Simulation summary

[PET-OMat-S (machine-learned potential)] BaSrHf2O6 (space group P4/mmm), at 3 GPa: lowest optical phonon at the zone centre (negative if imaginary) = 53.72 cm⁻¹